First-principles data

Q: What does r²SCAN give for N on O's site with added H near the interface of amorphous Al2O3 on amorphous InGaZn4O7 (2.2 Å into the amorphous InGaZn4O7 from interface 1) (remark: one site in one model; a metastable level in HSE06; the glass itself may hold the carrier; the passivant doesn't stay bonded at the defect; includes a wider rearrangement of the stack; an unsure charge correction; its depth differs with its charge; the same calculation in HSE06 missed its lab check)?
A: The ε(+5/+4) − E_VBM, a-InGaZn4O7 is 0.67 eV.

Task: estimate the TASK result for O_i near the a-HfO2/a-InGaZn4O7 interface (amorphous InGaZn4O7 layer, 0.5 Å away from interface 1, bonded to 2 oxygen when the charge is +2, and to 2 hafnium and 1 zinc when it is -2) (remark: one site in one model; the glass itself may hold the carrier; includes a wider rearrangement of the stack; the defect moves or rebonds away from this site; the same calculation in HSE06 missed its lab check).
Answer: ε(0/-2) − E_VBM, a-InGaZn4O7 0.90 eV